amorphous HfO2 surface bearing 6.7 OH groups per nm², reaction O-H* + HfCp(NMe2)3 → O-Hf(C5H5)(NMe2)2* + HNMe2 (HfCp(NMe2)3 = (cyclopentadienyl)tris(dimethylamido)hafnium) at a full inhibitor layer of 1-octanethiol (bound by OctSH + OH* → C8H17S* + H2O; 4.2 per nm²), 1.19 nm² periodic slab, gas held at 10 Pa / transition-state theory on r2SCAN+rVV10 (remark: not checked against measurements; from a constrained structure, not a true saddle; one patch of a glass that a learned potential made; the final products' energy is unknown; with estimated vibrations) / log10(r_net / s⁻¹) per site at 150 °C, competing reactions neglected: -149.3 / log10(r_net / s⁻¹) per site at 250 °C, competing reactions neglected: -122.2 / log10(r_net / s⁻¹) per site at 350 °C, competing reactions neglected: -103.7
dehydrated surface of amorphous SiO2 bearing strained, exposed Si centers and 1.4 free OH groups per square nanometer, reaction [C6H5N]H* + Hf(NMe2)4 → [C6H5N]Hf(NMe2)3* + HNMe2 (Hf(NMe2)4 = tetrakis(dimethylamido)hafnium) at a full inhibitor layer of aniline (bound by aniline → C6H6N* + H*; 1.4 per nm²), 1.45 nm² periodic slab, gas held at 10 Pa / transition-state theory on HSE06-D3(BJ)//r2SCAN+rVV10 (remark: not checked against measurements; a higher saddle may lie on the way; an unconfirmed saddle; one patch of a glass that a learned potential made; the slab has a lower form; with estimated vibrations) / log10(r_net / s⁻¹) per site at 150 °C, competing reactions neglected: -4.6 / log10(r_net / s⁻¹) per site at 250 °C, competing reactions neglected: -2.9 / log10(r_net / s⁻¹) per site at 350 °C, competing reactions neglected: -3.2
bare W(110) surface, reaction W(CO)6 → W(CO)5* + CO* at a full inhibitor layer of aniline (bound by aniline → C6H6N* + ½ H2; 2.7 per nm²), less one molecule per cell,, 1.48 nm² periodic slab, gas held at 10 Pa / transition-state theory on rev-vdW-DF2//r2SCAN+rVV10 (remark: not checked against measurements; from a constrained structure, not a true saddle; other bonds change too; the top may be a constrained point on the way into the layer; with estimated vibrations) / log10(r_net / s⁻¹) per site at 150 °C, competing reactions neglected: 2.7 / log10(r_net / s⁻¹) per site at 250 °C, competing reactions neglected: 2.1 / log10(r_net / s⁻¹) per site at 350 °C, competing reactions neglected: 1.7
bare TiN(100), reaction MoO2(acac)2 → C10H13MoO6* + H* (by C-H scission, on the surface's metal atoms; MoO2(acac)2 = bis(acetylacetonato)dioxomolybdenum), 1.78 nm² cell, gas at 10 Pa / transition-state theory on r2SCAN+rVV10 (remark: this method missed its lab check on sticking probabilities; assumes that the H is carried off; crowded by its periodic images; the adsorbed molecule has a nearly broken bond; with estimated vibrations) / log10(r_net / s⁻¹) per site at 150 °C, competing reactions neglected: -0.1 / log10(r_net / s⁻¹) per site at 250 °C, competing reactions neglected: 2.2 / log10(r_net / s⁻¹) per site at 350 °C, competing reactions neglected: 3.6 / log10(r_net / s⁻¹) per site at 450 °C, competing reactions neglected: 4.0